Computed values

Task: estimate the DFT-r2SCAN result for LaGa3O3 in P1.
Answer: average volume per atom 14.4 Å³ per atom

Task: estimate the r2SCAN+U+rVV10 result for NiCo2SnO6 in Pc.
Answer: mass per unit volume 6.88 g/cm³ and ΔE vs. competing phases 124 meV atom⁻¹

Q: What does r2SCAN+rVV10 give for SiTeS in I2_12_12_1?
A: The shear modulus is 18 GPa and the elastic modulus (E) is 44 GPa.

Q: What does DFT-r2SCAN give for GeMo2N4 in Cm (remark: the magnetic order is undecided)?
A: The max. atomic moment is 0.48 μ_B, the magnetization is 0.00 T, the absolute spin polarisation at the Fermi level is 0.00 % and the energy of the lowest non-ferromagnetic order relative to the ferromagnetic state is -1 meV per magnetic atom.

Task: estimate the DFT-r2SCAN result for Ca3IrO6 in P2_1/c.
Answer: shear modulus 62 GPa and elastic modulus (E) 160 GPa

Q: What does DFT-r2SCAN give for monoclinic HfO2 in P21/c?
A: The mass per unit volume is 10.10 g/cm³, the ΔE vs. competing phases is -389 meV atom⁻¹ and the atomization energy per atom is 7.82 eV per atom.
Experiment gives HfO2 (P21/c) a density of 10.108 g/cm³ (monoclinic, baddeleyite type, 298 K, X-ray density) and a cohesive energy of 7.6959 eV per atom (monoclinic, 0 K).

Task: estimate the PBEsol+DMFT at 600 K with a fixed double counting, paramagnetic result for MgMn7 in Im-3m (double counting: fixed, bands: pbesol, kelvin: 600).
Answer: PM-state E_gap (DMFT) 0.0 eV, maximum single-axis long-lived local moment of the paramagnetic phase from DMFT 3.55 μ_B and largest equal-time local moment along one axis in DMFT 3.70 μ_B

Q: What does DFT-r2SCAN give for HfTi2O6 in R-3m?
A: The average volume per atom is 12.8 Å³ per atom.